SiO2(101) (α-cristobalite, 4.9 surface Cl/nm²), reaction MoOCl4 → MoOCl3* + Cl* (opening one of the surface's Si-O bonds), surface cell area 1.63 nm² by HSE06-D3(BJ)//r²SCAN+rVV10 (remark: r2SCAN+rVV10 missed its lab check on barriers; a lower path may exist) → activation barrier (from the adsorbed state) 3.54 eV, transition-state energy (relative to the separated reactants) 2.95 eV
clean TiN(100), reaction Mo(cht)(CO)3 → C10H7MoO3* + H* (by C-H scission, on the surface's metal atoms; Mo(cht)(CO)3 = tricarbonyl(cycloheptatriene)molybdenum) at a full inhibitor layer of pyridine (bound by pyridine → C5H4N* + ½ H2; 4.5 per nm²), surface cell area 1.78 nm² by rev-vdW-DF2//r²SCAN+rVV10 (remark: not checked against measurements; a higher saddle may lie on the way) → transition-state energy (relative to the separated reactants) 2.78 eV, shift of the transition-state energy by the inhibitor (inhibited less uninhibited surface, each at its best site) 2.95 eV
pristine Cu(111), reaction [C4H9S]* + SiH2(NEt2)2 → NEt2* + [C4H9S]SiH2(NEt2) (SiH2(NEt2)2 = bis(diethylamino)silane) at a full inhibitor layer of butanethiol (bound by BuSH → C4H9S* + ½ H2; 6.1 per nm²), less one molecule per cell,, surface cell area 1.48 nm², p = 10 Pa by transition-state theory on r²SCAN+rVV10 (remark: not checked against measurements; from a constrained structure, not a true saddle; with estimated vibrations) → log10 of the prefactor of the reaction from the adsorbed state in s⁻¹ (250 °C) 12.2, log10 of the rate constant of the reaction from the adsorbed state in s⁻¹ (250 °C) -22.7
bare W(110), inhibitor layer of benzenethiol (bound by PhSH → C6H5S* + ½ H2), 1.48 nm² cell by optB88-vdW//r²SCAN+rVV10 (remark: r2SCAN+rVV10 missed its lab check on layers' densities and losses) → saturation coverage (until sites run out or further molecules gain over 2.0 eV less than the first) 2.0 molecules per nm²